[rev-vdW-DF2] H diffusing outward at the Ni-terminated δ-phase Ni₂Si(100) surface, b<a<c axes, the most weakly bound of 5 adsorbed H atoms per cell (9.6 atoms/nm²), the others staying on the surface, from the minimum-energy site in the 2.15–4.3 Å depth range to the minimum-energy site in the 0–2.15 Å depth range (remark: not checked against measurements; not the effective barrier, as the route passes a lower minimum that would trap the atom): energy of the saddle point relative to the starting site, without zero-point energy = 0.37 eV
[BEEF-vdW on rescaled rev-vdW-DF2 geometries] outward diffusive transport of F at the mixed Ni–Si termination of NiSi(111), a, b, c labelled so that b < a < c, 1.3 F atoms per square nanometre, from the lowest-energy site no deeper than 2.15 Å to the lowest-energy site on the surface (remark: not checked against measurements; a host atom moved far off its site; metastable, as a structure with a displaced host atom lies lower; a whole plane shifted sideways, so it may depend on the slab's size; a lower minimum on the inner side makes the barrier from there higher; the saddle leads to a state with a displaced host atom; not the effective barrier, as the route passes a lower minimum that would trap the atom): energy of the saddle point relative to the starting site, without zero-point energy = -0.01 eV
[r2SCAN+rVV10 on rescaled rev-vdW-DF2 geometries] outward S diffusion at Si-terminated C54 TiSi₂(111), axes a < b < c, 1.5 S atoms/nm², from its most stable site 2.15 to 4.3 Å deep to that up to 2.15 Å deep (remark: not checked against measurements; the clean surface is partly reconstructed; metastable, as a structure with a displaced host atom lies over 1 eV lower; the saddle leads to a state with a displaced host atom; not the effective barrier, as the route passes a lower minimum that would trap the atom): energy of the saddle point relative to the starting site, without zero-point energy = 0.07 eV
[RPBE on rescaled rev-vdW-DF2 geometries] F diffusing outward at the hexagonal MoSi₂(10-11) surface with Si termination, surface coverage of 9.8 F atoms per nm², 7 per supercell, most weakly adsorbed atom going from its most favorable site no deeper than 2.15 Å to its most favorable surface site, the rest left on the surface (remark: not checked against measurements; a whole plane shifted sideways, so it may depend on the slab's size; the saddle leads to a state with another adatom moved; not the effective barrier, as the route passes a lower minimum that would trap the atom): energy of the saddle point relative to the starting site, without zero-point energy = 0.09 eV
[rev-vdW-DF2] diffusion of subsurface Cl toward the Sc-terminated ScSi(010) surface, axes c < a < b, 1.7 Cl atoms/nm², from its most stable site 2.15 to 4.3 Å deep to that on the surface (remark: not checked against measurements; metastable, as a structure with a displaced host atom lies over 1 eV lower; the saddle leads to a state with a displaced host atom; not the effective barrier, as the route passes a lower minimum that would trap the atom): energy of the saddle point relative to the starting site, without zero-point energy = 1.55 eV
[RPBE on rescaled rev-vdW-DF2 geometries] outward diffusion of H at the Al/Rh-terminated RhAl(110) surface, the most weakly bound atom of an adsorbed layer of 10.6 H atoms/nm² (8 per cell), with the others left on the surface, from its most stable site 2.15 to 4.3 Å deep to that up to 2.15 Å deep (remark: not checked against measurements; not the effective barrier, as the route passes a lower minimum that would trap the atom): energy of the saddle point relative to the starting site, without zero-point energy = 0.20 eV
[RPBE on rescaled rev-vdW-DF2 geometries] subsurface Si migration toward the (110) surface of Nb, 1.6 silicon atoms per square nanometre, from its most stable site 2.15 to 4.3 Å down to its most stable site on the surface (remark: not checked against measurements; metastable, as a structure with a displaced host atom lies lower; a lower route may have been missed; the saddle leads to a state with a displaced host atom; not the effective barrier, as the route passes a lower minimum that would trap the atom): energy of the saddle point relative to the starting site, without zero-point energy = 1.17 eV
[rev-vdW-DF2] oxygen in-diffusion at Pd(100), 1.6 × 10¹⁴ O atoms/cm², migration from the most favorable site no deeper than 2.15 Å to the most favorable one 2.15–4.3 Å deep (remark: not checked against measurements; not the effective barrier, as the route passes a lower minimum that would trap the atom): energy of the saddle point relative to the starting site, without zero-point energy = 1.39 eV
[BEEF-vdW on rescaled rev-vdW-DF2 geometries] outward diffusive transport of N at the mixed Si–Ti termination of Ti₅Si₃(0001), weakest-bound N_ads of 5 per cell (10.4 atoms nm⁻²), starting 2.15–4.3 Å below the surface and ending in the first 2.15 Å below it, both at minimum-energy sites, coadsorbates staying on the surface (remark: not checked against measurements; metastable, as a structure with one of the layer's atoms under the surface lies lower; not the effective barrier, as the route passes a lower minimum that would trap the atom): energy of the saddle point relative to the starting site, without zero-point energy = 2.33 eV